Simulation summary

r2SCAN gives La2RhN3 (Immm) a high-energy cut-off of the phonon spectrum of 100 meV.

r2SCAN gives B2 RuHf a high-energy cut-off of the phonon spectrum of 28 meV.

PBEsol + spin-orbit coupling gives W7Ti (P4/mmm) a high-energy cut-off of the phonon spectrum of 38 meV.

PBEsol on HSE06 bands predicts that conduction electrons in rock-salt magnesium selenide (Fm-3m) has a high-energy cut-off of the phonon spectrum of 40 meV.

r2SCAN gives InAuPtPd (Pmmm) a high-energy cut-off of the phonon spectrum of 22 meV.

PBEsol + spin-orbit coupling gives TiTe4 (P4/mcc) a high-energy cut-off of the phonon spectrum of 36 meV.

PBEsol + spin-orbit coupling predicts that ZnPtIrTi (I-4m2) has a high-energy cut-off of the phonon spectrum of 38 meV.

PBEsol + spin-orbit coupling gives HfAl4C4 (P-3m1) a high-energy cut-off of the phonon spectrum of 100 meV.

r2SCAN predicts that Sc2InS (R3m) has a high-energy cut-off of the phonon spectrum of 46 meV.

r2SCAN predicts that ZnCu4Zr (F-43m) has a high-energy cut-off of the phonon spectrum of 43 meV.

PBEsol on HSE06 bands + spin-orbit coupling gives holes in rock-salt MgS (Fm-3m) (remark: The power factor isn't converged with the carriers' mesh of wavevectors) a high-energy cut-off of the phonon spectrum of 51 meV.

PBEsol + spin-orbit coupling gives Cu2ThSi2 (I4/mmm) a high-energy cut-off of the phonon spectrum of 52 meV.

r2SCAN predicts that Al2Mg (I41/amd) has a high-energy cut-off of the phonon spectrum of 40 meV.

r2SCAN gives Ru3VY2 (P63/mmc) a high-energy cut-off of the phonon spectrum of 33 meV.

r2SCAN predicts that Al3PdY3Si2 (P-62m) has a high-energy cut-off of the phonon spectrum of 40 meV.

PBEsol on HSE06 bands predicts that conduction electrons in beryllium telluride (BeTe) (F-43m) (remark: The power factor isn't converged with the carriers' mesh of wavevectors) has a high-energy cut-off of the phonon spectrum of 66 meV.